Within RPBE//rev-vdW-DF2, H transfer from adsorbed HCOOH to adsorbed acac, giving Hacac* + HCOO*, on Mo(111) (Hacac: acetylacetone (enol), acac: acetylacetonate) is found to have an activation barrier from the separately adsorbed reactants of 0.93 eV.
the Σ3 (110) twist grain boundary in diamond-cubic Si was studied in r²SCAN, where its shortest Si-Si distance equals 2.28 Å.
the gas-phase dissociative ionization e⁻ + SnMe2(NMe2) → SnMe(NMe2) + CH3⁺ + 2 e⁻ was studied in B2GP-PLYP-D3(BJ)//ωB97X-D3(BJ) (remark: not checked against measurements), where its thermochemical threshold energy at 0 K equals 10.88 eV.
adsorbed CH3OH on the Si-terminated (011) facet of PtSi (axes chosen so that b < a < c) was studied in detailed balance with unit sticking on r2SCAN+rVV10//rev-vdW-DF2 (remark: the same calculation in rev-vdW-DF2 missed its lab check on binding energies), where its log10 of the desorption rate constant in s⁻¹ (200 °C) equals 6.2, its log10 of the desorption rate constant in s⁻¹ (300 °C) equals 7.9 and its log10 of the desorption rate constant in s⁻¹ (400 °C) equals 9.0.
A defect pair of a Sn-on-In substitution and Zn on the Ga site (Sn_In–Zn_Ga) in monoclinic ZnGaInO4 (P2/m) (cation-ordered structure, lowest-energy configuration for each charge state) was studied in DD-r2SCAN (remark: not checked against measurements), where its relaxation volume (charge +1, Fermi level at the valence band top) equals 4.0 Å³ and its relaxation volume (charge +1, Fermi level at the conduction band bottom) equals 7.6 Å³.
Within LAK on r2SCAN geometries, an O atom (neighbours Zn at 1.93 Å (which has 2 O), Zn at 2.05 Å (4 O), In at 2.14 Å (5 O), In at 2.15 Å (5 O); 3.14 Å from the defect) at an O vacancy (charge 0; the missing O was bonded to 1 In and 3 Zn; nearest metals Zn at 1.5 Å, Zn at 1.7 Å, Zn at 1.8 Å, In at 2.3 Å and Zn at 3.3 Å) in amorphous In-Ga-Zn-O (In:Ga:Zn = 1:1:4) (remark: such values missed their lab check; a learned potential made the glass) is found to have a quadrupole coupling C_Q of ¹⁷O of -3.03 MHz and a field-gradient asymmetry η of 0.56.
the Si vacancy on Hf/Si-terminated FeB-type HfSi(001) (ideal cut, lowest-energy termination) was studied in PBEsol + transition-state theory with r2SCAN vibrations (remark: the same calculation in r2SCAN missed its lab check on pure metals' adatoms; this ideal face wouldn't be stable in equilibrium), where its log10 of the defect's own diffusion coefficient in cm²/s at 300 °C (across [010]) equals -26.1, its log10 of the surface mass-transport diffusivity δD in cm³/s at 100 °C (across [010], stoichiometric crystal) equals -71.2, its log10 of the surface mass-transport diffusivity δD in cm³/s at 300 °C (across [010], stoichiometric crystal) equals -49.1 and its log10 of the surface mass-transport diffusivity δD in cm³/s at 400 °C (across [010], stoichiometric crystal) equals -43.0.
solid Al3(NMe2)3H6 (molecular crystal, sp. gr. P21/c, Z(primitive) = 4) was studied in rev-vdW-DF2, where its density equals 1.041 g/cm³, its lattice constant along the unique axis equals 8.624 Å and its lowest optical phonon wavenumber at Γ equals 24 cm-1.
SF6 adsorbed on bare Pt(111) (coverage 0.94 per nm², intact) was studied in r2SCAN+rVV10, where its deformation energy of the surface equals 0.00 eV, its deformation energy of the adsorbate equals 0.00 eV, its interaction energy of the deformed adsorbate and surface equals -0.32 eV and its nonlocal dispersion term of the adsorption energy equals -0.26 eV.
the gas-phase dissociative ionization e⁻ + GaH3(PMe3) → GaH3⁺ (as loosely held pieces) + PMe3 + 2 e⁻ was studied in r2SCAN-D4//ωB97X-D3(BJ) (remark: not checked against measurements), where its thermochemical threshold energy at 0 K equals 11.29 eV.
Within optB88-vdW//rev-vdW-DF2, the reaction CH2NH2* → CH2* + NH2* on Mo/Si-terminated tetragonal MoSi2(110) (remark: the same calculation in rev-vdW-DF2 missed its lab check) is found to have an activation barrier from the adsorbed reactant of 1.16 eV.
Within rev-vdW-DF2, CHCHCHC on Al/Ir-terminated IrAl(110) is found to have a shortest bond from adsorbate C to surface Ir of 1.97 Å, a shortest bond from adsorbate C to surface Al of 2.13 Å, a longest C-C bond length within the adsorbate of 1.42 Å and a longest C-H bond length within the adsorbate of 1.10 Å.
Within HISS, N_O in amorphous In-Ga-Zn-O (In:Ga:Zn = 1:2:1) (O site, d(O–Ga) = 1.84, 1.93 Å, d(O–In) = 2.10 Å and d(O–Zn) = 2.30 Å in the defect-free cell) (remark: a learned potential made the glass; not checked against measurements, and a related check on crystals missed; one site in one model) is found to have a transition level below conduction band (+1/-1) of 1.45 eV and a transition level above valence band (+1/-1) of 2.13 eV.
dissociation of adsorbed N2 into 2 adsorbed N atoms on Ru(10-15) was studied in r2SCAN+rVV10//rev-vdW-DF2 (remark: the same calculation in rev-vdW-DF2 missed its lab check), where its activation barrier from the adsorbed reactant equals 0.61 eV and its energy of the transition state relative to the gas-phase reactant equals -0.59 eV.
The reaction N-H* + Ge2H6 → N-GeH3* + GeH4 on a-Si3N4 slab terminated by NH2 (4.3 nm⁻²) and NH (4.3 nm⁻²) (at a gas pressure of 10 Pa, in a 1.16 nm² simulation cell) was studied in transition-state theory on HSE06-D3(BJ)//r2SCAN+rVV10 (remark: r2SCAN+rVV10 missed its lab check on sticking probabilities; its edge-sharing tetrahedra may be unusually reactive; one patch of a glass that a learned potential made; the slab has a lower form), where its log10 of the net rate per site in s⁻¹, ignoring competing reactions (150 °C) equals -9.7, its log10 of the net rate per site in s⁻¹, ignoring competing reactions (250 °C) equals -7.8, its log10 of the net rate per site in s⁻¹, ignoring competing reactions (350 °C) equals -6.5 and its log10 of the net rate per site in s⁻¹, ignoring competing reactions (450 °C) equals -5.5.
Within DD-PBE0, oxygen vacancy (V_O) in amorphous indium gallium zinc oxide with In:Ga:Zn = 4:2:3 (168-atom cell, configuration 2, Fermi energy at the conduction band edge, ½O2 reference) (remark: a learned potential made the glass; not checked against measurements) is found to have a formation energy at the most stable site (charge +2) of 2.50 eV and a formation energy at the most stable site (charge 0) of 2.03 eV.
Within optB88-vdW//rev-vdW-DF2, an adlayer of atomic C on Si-terminated tetragonal WSi2(112) (1.24 nm² cell) (remark: not checked against measurements; the surface itself rearranges) is found to have a mean formation energy per adsorbate (2.4 per nm², against CH4(g) and H2(g)) of 2.04 eV, a mean formation energy per adsorbate (8.0 per nm², against CH4(g) and H2(g)) of 2.08 eV, a mean formation energy per adsorbate (8.8 per nm², against CH4(g) and H2(g)) of 2.14 eV and a mean formation energy per adsorbate (9.6 per nm², against CH4(g) and H2(g)) of 2.37 eV.
Within harmonic transition-state theory on rev-vdW-DF2, the reaction CCN* → C2* + N* on Si-terminated CoSi2(111) (remark: this method missed its lab check on barriers; the surface itself rearranges) is found to have a log10 of the forward rate constant in s⁻¹ (200 °C) of 0.7, a log10 of the forward rate constant in s⁻¹ (300 °C) of 2.8, a log10 of the forward rate constant in s⁻¹ (400 °C) of 4.3 and a log10 of the backward rate constant in s⁻¹ (300 °C, per site at unit coverages) of 9.5.
Within ωB97M-V/C-PCM//B3LYP-D4, aq. HO2⁻ oxidation of Ge(SiH3)(OH)2-SiH3 (Ge-Si bond, cluster model for SiGe) (stepwise oxidative pathway, 1 M etchant, 6 added explicit waters) (remark: this method missed its lab check; ωB97M-V's barriers for Ge and SiGe are far above those from measured etch rates) is found to have a Gibbs energy barrier at 25 °C (largest rise from the reactants or any minimum reached first) of 10.3 kJ/mol and a log10 of the Eyring rate per bond in s⁻¹ (25 °C, 1 mol/L of etchant) of 11.0.
Within HISS, a-In-Ga-Zn-O (In:Ga:Zn = 2:2:1) containing an Cl_i defect (mean over sites, EF = Ec, versus ½Cl2) (remark: a learned potential made the glass; not checked against measurements) is found to have a formation energy (charge -1) of -1.17 eV.
Within harmonic transition-state theory on RPBE//rev-vdW-DF2, the reaction HCOOH* → HCOO* + H* on Rh(111) precovered with 1.9 (Cp) per nm² (1.57 nm² cell) is found to have a log10 of the backward rate constant in s⁻¹ (300 °C, per site at unit coverages) of 6.8.
Within HISS, a missing N atom (v_N) in wurtzite GaN (total magnetization (μB): 0 for q = +3, 1 for q = +2) (remark: one charge is never the lowest (negative U); such values missed their lab check) is found to have a relaxation energy (charge +3, from the geometry of charge +2) of 0.93 eV, a Huang Rhys factor (charge +3, from the geometry of charge +2) of 38, an effective phonon energy (charge +3, along the +3/+2 configuration coordinate) of 22 meV, a relaxation energy (charge +2, from the geometry of charge +3) of 0.99 eV, a Huang Rhys factor (charge +2, from the geometry of charge +3) of 38 and an effective phonon energy (charge +2, along the +3/+2 configuration coordinate) of 24 meV.
Within transition-state theory on ωB97M-V//r2SCAN+rVV10, the reaction O-H* + Ru(tmm)(CO)3 → O-Ru(CO)3(tmm·H)* (Ru(tmm)(CO)3 = tricarbonyl(trimethylenemethane)ruthenium) at a full inhibitor layer of tris(dimethylamino)(methyl)silane (bound by SiMe(NMe2)3 + H* → SiC5H15N2* + C2H7N; 0.7 per nm²) on methyl-terminated amorphous SiO2 with residual OH (2.8 Si-CH3 and 1.4 OH per nm²), a model of SiOCH (at a gas pressure of 10 Pa, in a 1.45 nm² simulation cell) (remark: not checked against measurements; one patch of a glass that a learned potential made; the slab may have a lower form; with estimated vibrations) is found to have a log10 of the rate constant of the reaction from the adsorbed state in s⁻¹ (250 °C) of -5.2.
Within LDA on r2SCAN+rVV10 geometries, phosphorus substituting for nitrogen at the 180-degree domain wall on (11-20) in wurtzite AlN (armchair inversion domain boundary, charge state 0, one defect per 107 Å² of wall area) (remark: not checked against measurements) is found to have a binding energy to the wall (positive if they attract) of 0.025 eV and a size of its energy difference between the two domains of 0.000 eV.
Within transition-state theory on optB88-vdW//r2SCAN+rVV10, the reaction [C3H4F3S]* + MoCl5 → Cl* + [C3H4F3S]MoCl4 at a full inhibitor layer of CF3C2H4SH (bound by CF3C2H4SH + OH* → C3H4SF3* + H2O; 2.7 per nm²) on amorphous Al2O3 with 7.2 OH per nm² (1.11 nm² cell, gas at 10 Pa) (remark: not checked against measurements; no saddle was found; one patch of a glass that a learned potential made; the products lie above the transition state; the slab has a lower form; with estimated vibrations) is found to have a log10 of the reaction probability per collision (400 °C) of 0.0.
an intermediate species formed as NbCl5 and N2H4 undergo gas-phase protonolysis to Nb(NH2NH)Cl4 and HCl (singlet state, with the old H-N and the new Nb-N as its only reacting bonds) was studied in ωB97X-D3(BJ), where its H-Cl distance (bond that the reaction forms) equals 1.95 Å and its H-Cl Mayer bond order (bond that the reaction forms) equals 0.29.
Within transition-state theory on rev-vdW-DF2//r2SCAN+rVV10, the reaction Ru(EtCp)2 → C14H17Ru* + H* (by C-H scission; Ru(EtCp)2 = bis(ethylcyclopentadienyl)ruthenium) at a full inhibitor layer of aniline (bound by aniline → C6H6N* + ½ H2; 2.0 per nm²) on clean W(110) (at a gas pressure of 10 Pa, in a 1.48 nm² simulation cell) (remark: not checked against measurements; assumes that the H is carried off; with estimated vibrations) is found to have a log10 of the net rate per site in s⁻¹, ignoring competing reactions (150 °C) of 4.1, a log10 of the net rate per site in s⁻¹, ignoring competing reactions (250 °C) of 3.5 and a log10 of the net rate per site in s⁻¹, ignoring competing reactions (350 °C) of 2.8.
Within ωB97M-V//ωB97X-D3(BJ), gas-phase Ta(NH2)3⁺ production via e⁻ + Ta(NH2)4 → Ta(NH2)3⁺ + NH2 + 2e⁻ (remark: not checked against measurements) is found to have a thermochemical threshold energy at 0 K of 9.61 eV.
Within r²SCAN, the N-for-O substitution in amorphous In-Zn oxide with 1 In to every 1 Zn (O site, originally CN = 3 with r(O–In) = 2.08, 2.12, 2.15 Å) (remark: a learned potential made the glass; not checked against measurements, and a related check on crystals missed; a single hole may be bound too weakly; one site in one model; may include the glass's own relaxation; includes a lasting rearrangement of the glass; the holes would rather be in the valence band) is found to have an effective correlation energy U of 1.01 eV.
Within ωB97M-V/SMD//B3LYP-D4 with no outer waters and a literature proton hydration energy, the formation of [Ge(C3H2O4)(OH)3(H2O)]⁻ from [Ge(C3H3O4)(OH)3] and H2O in aqueous solution with release of H⁺ (ligand, in any protonation state: malonate) (remark: this method missed its lab check; the method's mean absolute error on like measurements is 4.1 log units) is found to have a pKa at 25 °C of 2.0 and a standard Gibbs energy of reaction at 25 °C of 11.2 kJ/mol.
antipolar orthorhombic Pbca Hf0.5Zr0.5O2 with a magnesium cation fraction of 3.12% and a compensating oxygen-vacancy concentration of 1.56% of O sites (-2% biaxial strain relative to the polar phase's (111) plane, lowest-energy orientation for this phase, one Zr16Hf15MgO63 SQS cell) was studied in LDA (remark: not checked against measurements), where its energy relative to the polar Pca21 film equals -18.9 meV per formula unit.
Within r2SCAN+rVV10, tetragonal (P4mm) PbTiO3(001) sandwiched between RuO2-terminated SrRuO3(001) electrodes under short-circuit conditions (abrupt interfaces, cubic perovskite SrRuO3 strained to match a single-domain, PbO-terminated film of 17 cation planes, biaxial film strain -2%) (remark: not checked against measurements) is found to have a lower principal strain of the electrode to fit the film (positive if tensile) of -3.0 % and a higher principal strain of the electrode to fit the film (positive if tensile) of -3.0 %.